Computed values

| Crystal | Functional | Remark | EWF [eV] |
|---|---|---|---|
| crystalline NbRu on amorphous HfO2 | r2SCAN | a learned potential made the glass; this method failed its lab check | 3.981 |
| Bi₃Ni/amorphous hafnium oxide | r2SCAN | a learned potential made the glass; this method failed a lab check: effective work function on HfO₂ | 4.444 |
| OsRu/amorphous hafnium oxide | r2SCAN | a learned potential made the glass; this method failed a lab check: effective work function on HfO₂ | 4.430 |
| largely disordered AlZn/amorphous hafnium oxide, interfacial oxygen 4.5 nm⁻² | r2SCAN | a learned potential made the glass; this method failed its lab check | 3.703 |
| crystalline Ti₃Mo/amorphous zirconia, interfacial oxygen 7 nm⁻² | r2SCAN | a learned potential made the glass; this method failed its lab check | 3.574 |
| largely disordered Sc₃Ti/amorphous alumina, interfacial oxygen 2 nm⁻² | r2SCAN | a learned potential made the glass; this method failed its lab check | 3.068 |
| CuZr/amorphous hafnium oxide | r2SCAN | a learned potential made the glass; this method failed a lab check: effective work function on HfO₂ | 3.563 |
| crystalline MoAlC₂/amorphous hafnium oxide, interfacial oxygen 7 nm⁻² | r2SCAN | a learned potential made the glass; this method failed its lab check | 4.153 |
| largely disordered Al on amorphous ZrO2 with 4.5 O/nm² between them | r2SCAN | a learned potential made the glass; this method failed its lab check | 3.542 |
| crystalline Ti₃WC₄/amorphous alumina | r2SCAN | a learned potential made the glass; this method failed its lab check | 4.005 |
| titanium monosilicide/amorphous zirconia | r2SCAN | a learned potential made the glass; this method failed a lab check: effective work function on HfO₂ | 3.885 |
| crystalline TaVC2 on amorphous HfSiO4 with 7 O/nm² between them | r2SCAN | a learned potential made the glass; this method failed its lab check | 4.308 |